Simulation summary

[r2SCAN] Ni3Pt3Ge4 (No. 8): cell parameter a = 11.84 Å, unit cell dimension b = 3.384 Å, c = 7.280 Å, D_calc = 11.98 g/cc, mean nearest-neighbour distance = 2.440 Å, cell angle beta (conventional cell) = 90.71 degrees
[optB86b-vdW] ZnRu3Nb8 (No. 123): electronic density of states near the Fermi level (within about 0.4 eV) = 0.832 states/eV per atom
[PBEsol] Li3Mg (I4/mmm): electronic density of states near the Fermi level (within about 0.2 eV) = 0.454 states/eV per atom, average electron speed at the Fermi level = 8.288 10⁵ m/s
[HSE06+D3] GeClF3 (No. 36), P = 3 GPa: computed min. direct gap = 6.243 eV
[HSE06] NiPd2 (No. 139), ISPIN = 1 (remark: doubtful: it includes the strain energy of another functional's geometry): ΔE relative to the ferromagnetic (FM) start = 1037 meV per Ni atom
[PBEsol] GaMo2Si (No. 194): heat of formation = 0.1 eV per atom
[OFR2] Al3Pt (No. 194) (remark: doubtful): electronic density of states near the Fermi level (within about 0.2 eV) = 0.440 states/eV per atom
[HLE16] Ti2SnS6 (P-3m1): harmonic average of the effective mass of holes over crystal directions = 1.289 m_0
[r2SCAN+rVV10] MoNbTe4 (No. 164), +2% equibiaxial strain in (0001), other strain components zero: electronic density of states near the Fermi level (within about 0.4 eV) = 0.435 states/eV per atom, mean biaxial stress (tension positive) = 2.748 GPa
[LDA] bcc Sn (Im-3m), at 4.5 GPa: electronic density of states near the Fermi level (within about 0.2 eV) = 0.552 states/eV per atom, average electron speed at the Fermi level = 15.29 10⁵ m/s
[r2SCAN] LaCoO3 (P4/mbm) (remark: doubtful): largest local magnetic moment (spin contribution) = 0.054 Bohr magnetons
[LDA] Mg4SSe3 (Pmn21): heat of formation = -1.3 eV per atom
[PBEsol] Fe4RuTi5 (No. 123): heat of formation = -0.5 eV per atom
[r2SCAN+D4] xenon (No. 225): computed min. direct gap = 6.939 eV; vs measured: Xe (solid, Fm-3m): band gap = 9.3 eV (55 K)
[PET-MAD-S 1.6 (machine-learned potential)] HfSc2Mg2 (No. 139): polycrystalline shear modulus in the Voigt-Reuss-Hill approximation = 26.51 GPa, E_VRH = 67.75 GPa, elastic constant C11 = 102.6 GPa, elastic constant C12 = 12.30 GPa, elastic constant C13 = 40.58 GPa, elastic constant C33 = 66.43 GPa
[PBEsol] AgAuS4 (No. 13), +3% equibiaxial strain in (001), other strain components zero: mean biaxial stress (tension positive) = 2.642 GPa
[PBEsol] Cd2Ag3AsO6 (No. 12): wavenumber of the lowest-lying optical phonon at the Brillouin zone centre (negative if imaginary) = 28.37 cm^-1
[HSE12s] manganese disulphide (No. 164), (0001) in-plane biaxial strain of +3.6%: net magnetization = 1.0 μB/atom
[r2SCAN] Al4RuRh2 (No. 160): cell parameter a = 2.817 Å, c = 44.02 Å, D_calc = 6.832 g/cc, mean nearest-neighbour distance = 2.550 Å, smallest first-neighbour distance of aluminum = 2.542 Å, maximum distance from Al to its first-shell neighbors = 2.851 Å
[HSEsol] Pd8MoV (No. 83), keeping the VMoNi8 lattice: electronic density of states near the Fermi level (within about 0.2 eV) = 0.445 states/eV per atom
[r2SCAN] MgAg2SiS2Se2 (No. 5): D_calc = 4.377 g/cc, mean nearest-neighbour distance = 2.315 Å, cell parameter a = 13.08 Å, unit cell dimension b = 5.593 Å, c = 5.608 Å, cell angle beta (conventional cell) = 115.0 degrees
[r2SCAN+D3(BJ)] AsSbSeTe2 (No. 160): cell volume per atom = 28 Å3/atom
[HSE06] Mo4ZrHfO16 (No. 5): computed min. direct gap = 4.415 eV
[HSE03] Ni3IrZr2Si4 (No. 115): electronic density of states near the Fermi level (within about 0.2 eV) = 0.263 states/eV per atom